DFT results

| crystal | symmetry | system | theory | E_vac − EF [eV] |
|---|---|---|---|---|
| Mo5 Ta3 | Immm, No. 71 | (011) surface plane, terminated by Mo over Mo, Ta, Mo and Ta | r2SCAN | 4.30 |
| Rb3Au7 | Cmmm | (110) surface, ending in half a plane of RbAu over Rb | r2SCAN | 2.57 |